When a pair of neutral Hf and Os atoms in vacuum (most stable electronic state found) is calculated with scalar-relativistic r²SCAN, the energy of the next electron configuration found above the lowest (1.6 Å apart) is 0.82 eV and the energy of the next electron configuration found above the lowest (2 Å apart) is 0.39 eV.
When scandium- and vanadium-doped TiO2 anatase (1 Sc and 1 V in place of titanium in 16 formula units) (most stable of the configurations tested, unstressed P1 structure, axes as in ideal anatase with a ≤ b, single-domain constant-strain values at 0 K) is calculated with PBEsol (remark: the same calculation in r2SCAN+rVV10 missed its lab check; the cell is polar, so this may be a frozen ferroelectric's response), the permittivity between fields of ±1 MV/cm (along a) is 63.9, the polarization induced by 1 MV/cm (along a, in the stiffer sense) is 5.55 μC/cm², the energy density stored at 1 MV/cm (along a, in the stiffer sense) is 2.69 J/cm³, the polarization induced by 1 MV/cm (along a, in the softer sense) is 5.58 μC/cm² and the energy density stored at 1 MV/cm (along a, in the softer sense) is 2.69 J/cm³.
When 4-atom platinum cluster on the (110) surface of molybdenum (energetically best mounded or standing shape) is calculated with r²SCAN+rVV10, the shortest Pt-Pt distance within the cluster is 2.56 Å, the shortest distance to a surface Mo atom is 2.52 Å, the net Bader charge on the cluster is -2.27 e, the net Hirshfeld spin moment on the cluster is 0.0 μB and the adhesion energy against the free cluster frozen in this shape (positive if bound) is 15.19 eV.
When a +2 charged peroxide defect (self-trapped holes) in melt-quenched amorphous InGaZnO4 (270 K/ps) (Fermi level at the conduction band minimum, against the perfect film) is calculated with HSE06 (remark: a learned potential made the glass; not checked against measurements, and a related check on crystals missed), the standard deviation over sites at the top of the valence band of the formation energy (charge +2) is 0.17 eV.
When gaseous CH3CCl3 (name: 1,1,1-trichloroethane) is calculated with binary-encounter-Bethe (BEB) theory on Hartree-Fock orbitals with an ωB97M-V threshold (remark: not checked against measurements), the electron-impact ionization rate coefficient (Maxwellian electrons, kT = 2 eV) is 1.8e-16 m³/s, the electron-impact ionization rate coefficient (Maxwellian electrons, kT = 3 eV) is 1.9e-15 m³/s, the electron-impact ionization rate coefficient (Maxwellian electrons, kT = 5 eV) is 1.5e-14 m³/s and the electron-impact ionization rate coefficient (Maxwellian electrons, kT = 10 eV) is 8.6e-14 m³/s.
When interstitial Ni complexed with a substitutional S impurity in diamond cubic silicon in No. 227 (μ_tot(q = 0) = 0 μB, μ_tot(q = -1) = 1 μB, q = 0 in a metastable atomic configuration) is calculated with r²SCAN (remark: it has rearranged away from the named sites; such barriers missed their lab check, and real ones can be far lower), the classical capture barrier from the configuration-coordinate curves (electron capture at charge 0) is 0.06 eV, the Marcus capture barrier (electron capture at charge 0) is 0.07 eV and the Marcus capture barrier (hole capture at charge -1) is 0.64 eV.
When P in place of one N atom 2.1 Å below the TiN(100) surface is calculated with RPBE on rescaled rev-vdW-DF2 geometries (remark: the same calculation in rev-vdW-DF2 missed its lab check on pure metals), the substitution energy (P taken from gaseous PH3 minus 3/2 H2, N returned to gaseous NH3 minus 3/2 H2) is 3.10 eV and the segregation energy (from the like site 4.3 Å deep, negative if this site is favored) is -0.02 eV.
We ran harmonic transition-state theory on RPBE//rev-vdW-DF2 on MoO2I* → MoOI* + O* on the Si-terminated tetragonal MoSi2(112) surface (remark: the surface itself rearranges; only an estimate, as no saddle converged) and found that its log10 of the forward rate constant in s⁻¹ (200 °C) is 4.9, its log10 of the forward rate constant in s⁻¹ (300 °C) is 6.3 and its log10 of the forward rate constant in s⁻¹ (400 °C) is 7.2.
We ran r²SCAN ΔSCF on HSE06 geometries on a Sn atom (bonded to 5 O at 1.97 to 2.12 Å; 1.3 Å into the rutile SnO2 from the interface) in a stack of amorphous SiO2 on rutile SnO2(101) (remark: atoms' shifts narrowly missed their lab check; one small model of the interface) and found that its core-level Sn 3d binding-energy shift (relative to the mean line inside the rutile SnO2) is 0.86 eV.
When MgO (halite structure) ((001) film, +1% epitaxial strain, I4/mmm phase, pseudocubic a ≤ b, monodomain, at constant strain and T = 0 K) is calculated with LDA (remark: not checked against measurements; r2SCAN+rVV10 misses the rise in permittivity seen in real (Be,Mg)O films), the mean static permittivity is 9.91, the static permittivity normal to the film is 8.65, the static permittivity along a is 10.5, the static permittivity along b is 10.5 and the static permittivity along c is 8.65.
We ran HSE06 on a Sb atom occupying an Al lattice site in cubic aluminum arsenide (zero net charge) (remark: from a small supercell, whose images affect the defect strongly; the force constants are rough) and found that its stretching force constant between Sb and As (the 4 nearest As) is 4.6 eV/Å².
We ran rev-vdW-DF2//r²SCAN+rVV10 on bis(ethylcyclopentadienyl)ruthenium adsorbed on a full inhibitor layer of ethanol (bound by EtOH + OH* → C2H5O* + H2O; 5.4 per nm²) on amorphous Al2O3 with 7.2×10¹⁴ OH/cm² (surface cell area 1.11 nm²) (remark: not checked against measurements; one patch of a glass that a learned potential made; the slab has a lower form) and found that its molecular adsorption energy (negative if bound) is -0.66 eV.